## CuGaPb₂ (I4/mcm, No. 140)
r2SCAN results
formation enthalpy: 0.10 eV/atom

## MoPt2-type WPt₂
r2SCAN results
formation enthalpy: -0.35 eV/atom

## Fe2VSi (Fm-3m)
r2SCAN results
formation enthalpy: -0.36 eV/atom

## LaVO3 (Pnma)
r2SCAN+U results
formation enthalpy: -3.27 eV/atom

## La₄Al₆O₁₅ (C2/c, No. 15)
HSE06 results
formation enthalpy: -3.29 eV/atom

## CoGaAl₂ (Cmcm, No. 63)
r2SCAN results
formation enthalpy: -0.23 eV/atom

## Sc₁₅CmO₂₄ (R-3, No. 148)
r2SCAN results
formation enthalpy: -3.82 eV/atom

## Cs₂Ir₅O₁₀ (P-1, No. 2)
r2SCAN results
formation enthalpy: -0.99 eV/atom

## CaGaSiN3 (Pmc21)
r2SCAN results
formation enthalpy: -1.17 eV/atom

## Sc₂Ru₃RhAl₄ (P4mm, No. 99)
r2SCAN results
formation enthalpy: -0.80 eV/atom

## Li₇Co(O₂)₈ (C2/m, No. 12)
r2SCANh results
formation enthalpy: -0.97 eV/atom

## K₄Bi₂H (P4₂/mbc, No. 135)
r2SCAN results
formation enthalpy: -0.28 eV/atom